{"compound": "Al3Sc (L12, Cu3Au structure type), Σ5 (310)[001] symmetric tilt GB, Cl on Al site", "system": "one impurity atom per 1.06 nm²", "method": "r²SCAN", "remark": "not checked against measurements", "E_seg at the most stable segregation site, relative to a substitutional site in bulk Al3Sc (negative if bound) [eV]": -2.08}
{"compound": "Cu substitution for Al at the coincidence-lattice interface between Al3Sc(111) and O-terminated α-quartz SiO2(0001)", "system": "most open Al site, solute density 1/0.87 nm⁻², coincidence cell 3:4, twist 30°, ε(SiO2) = 1.7%, 1.7%", "method": "r²SCAN", "remark": "not checked against measurements; an idealized interface, with no sites tried inside the SiO2; the partner has distorted; a lower structure may exist", "solute binding energy relative to a substitutional site in bulk Al3Sc, negative if bound [eV]": 0.43}